Simulation summary

rock-salt TiC [Fm-3m], O on C's site by GGA-PBEsol (remark: not checked against measurements) -> formation energy change ΔE_form for a -1.5% hydrostatic change in cell volume -16 meV, formation energy change ΔE_form for a +1.5% hydrostatic change in cell volume 15 meV, change in defect formation energy at -2% biaxial strain in the (001) plane -41 meV, change in defect formation energy at +2% biaxial strain in the (001) plane 23 meV, strain-induced shift in formation energy, uniaxial stress along [100], ε = -1% -8 meV, strain-induced shift in formation energy, uniaxial stress along [100], ε = +1% 5 meV
rock salt Al0.67Sc0.33N with La on 16.7% of the cation sites, stress-free, one quasi-random Al24Sc16La8N48 cell by HSE06 on r²SCAN+rVV10 geometries (remark: not checked against measurements) -> VBO vs. wurtzite phase, anion-site alignment 0.35 eV, conduction-band offset relative to the wurtzite phase, aligned at the anions -0.67 eV
clean Ru(0001), reaction HfCp(NMe2)3 → Hf(C5H5)(NMe2)2* + NMe2* (HfCp(NMe2)3 = (cyclopentadienyl)tris(dimethylamido)hafnium) at a full inhibitor layer of acetic acid (bound by AcOH → C2H3O2* + ½ H2; 7.6 per nm²), less one molecule per cell,, 1.57 nm² cell, gas at 10 Pa by transition-state theory on r²SCAN+rVV10 (remark: not checked against measurements; from a constrained structure, not a true saddle; the final products' energy is unknown; with estimated vibrations) -> base-10 logarithm of the per-site net rate in s⁻¹ at 150 °C, assuming no competing reactions -51.3, base-10 logarithm of the per-site net rate in s⁻¹ at 250 °C, assuming no competing reactions -42.9, base-10 logarithm of the per-site net rate in s⁻¹ at 350 °C, assuming no competing reactions -37.1
SF6 on fluorinated rutile TiO2(110) (5.2 terminal F and 5.2 bridging F per nm²), coverage 0.87 per nm², intact by rev-vdW-DF2//r²SCAN+rVV10 (remark: not checked against measurements; depends on the slab's thickness; the surface is metastable, as it has a lower form) -> E_ads (negative for stable adsorption) -0.17 eV
polar orthorhombic (Pca21) Hf0.5Zr0.5O2 with Ca on 6.25% of the cation sites and compensating vacancies on 3.12% of the O sites, (001) film at +2% biaxial strain, one quasi-random Hf15Zr15Ca2O62 cell, single domain, axis 1 the long one and 3 along the polarization as counted from fluorite by r²SCAN (remark: not checked against measurements) -> elastic stiffness coefficient c11 (Voigt notation) 218 GPa, elastic stiffness coefficient c22 (Voigt notation) 338 GPa, elastic stiffness coefficient c33 (Voigt notation) 341 GPa, elastic stiffness coefficient c23 (Voigt notation) 104 GPa, elastic stiffness coefficient c13 (Voigt notation) 67 GPa, elastic stiffness coefficient c12 (Voigt notation) 63 GPa
bare amorphous HfO2 substrate, RuO4 adsorbed, 1.19 nm² cell, gas at 10 Pa by transition-state theory on r²SCAN+rVV10 (remark: one patch of a glass that a learned potential made) -> log10 of the equilibrium site occupancy (fraction of sites) by the intact molecule at 250 °C, neglecting reactions -0.1
wurtzite Al0.75Sc0.25N with Ge on 12.5% of the cation sites and compensating vacancies on 4.17% of the cation sites, stress-free, one quasi-random Al28Sc12Ge6N48 cell by LDA (remark: the same calculation in r2SCAN+rVV10 missed its lab check) -> electromechanical coupling factor kt² 15.8 %
dimerized Ge(100)-(2×1) with one terminal Ge-H bond per dimer atom, etch step (*Ge)2(*GeH)GeH + HF(g) → (*Ge)(*GeH)GeHF + *GeH (HF breaking the Ge-Ge back bond), 1.28 nm² cell by HSE06-D3(BJ)//r²SCAN+rVV10 (remark: its k-points omit Γ, so the gap may be too wide) -> computed E_g of the thin slab before reaction, surface states included 1.75 eV, highest occupied orbital energy of the initial slab on the absolute vacuum scale -5.11 eV, pre-reaction lowest unoccupied energy level of the slab with respect to vacuum -3.36 eV, computed E_g of the thin slab at the TS, surface states included 1.59 eV, computed electronic band gap of the product-adsorbed thin slab, with surface states included 1.77 eV
AlN (wurtzite), Mg content 16.7% and Hf content 16.7% of cation sites, (0001) film at +3% biaxial strain, one quasi-random Al32Mg8Hf8N48 cell, single domain by LDA (remark: the same calculation in r2SCAN+rVV10 missed its lab check) -> piezoelectric modulus d33,f of a laterally clamped film along the surface normal 29.41 pm/V
Ta-decorated Σ13(431)/[-111] STGB in bcc-Mo, 0.99 solute atoms per nm² by GGA-PBEsol (remark: the same calculation in r2SCAN missed its lab check) -> solute segregation energy from its most stable site in bulk Mo to the most favourable segregation site (negative for exothermic segregation) -0.21 eV
the third transition state in the aqueous cleavage of the Si-Si bond of Si(OH)3-SiH3 (a cluster model of silicon) by F⁻, no further explicit waters, etchant at 1 mol/L, associative path; at this point: H transfer by ωB97M-V/SMD//B3LYP-D4 -> IAO charge on the central Si atom 1.98 e, leaving-silicon IAO charge -0.08 e
surface reaction CHCHCCHC_ads → CHCCHC_ads + CH_ads over Co(0001) by RPBE//rev-vdW-DF2 (remark: not checked against measurements) -> surface reaction energy ΔE, each adsorbate in its own cell 0.17 eV
otherwise H-covered Si(110), band of the Si-H stretch of SiH bonded to Ge and two Si (one mode per cell) at the reacting site after the step SiH2Cl2(g) → SiH2Cl* + Cl* (at two bonded surface atoms (bare Ge and bare Ge)), 1.3 nm² cell by rev-vdW-DF2 (remark: not checked against measurements; the product may have lower forms) -> surface-normal component of the infrared intensity per cell 2.5 km/mol
wurtzite GaN [P63mc], As on N's site next to a vacancy of N, charge 0, spin 1/2, about Cs symmetry, nucleus: As with 4 Ga at 2.27 to 2.31 Å, part of the defect, 3.56 Å from the atom with the most spin by r²SCAN on HSE06 geometries -> quadrupole coupling constant e²qQ/h of ⁷⁵As 47.6 MHz, net unpaired spin inside the atomic Voronoi polyhedron -0.004 electrons
gaseous MoHF2⁻, quintet, anion of: difluorohydridomolybdenum by ωB97M-V//ωB97X-D3(BJ) -> relative electronic energy of the triplet (quintet = 0) 0.36 eV
tetragonal (P42/nmc) HfO2 with Y on 6.25% of the cation sites, Ti on 3.12% of the cation sites and compensating vacancies on 1.56% of the O sites, stress-free, one quasi-random Hf29Y2TiO63 cell by LDA (remark: not checked against measurements) -> orientationally averaged ε_∞ 5.19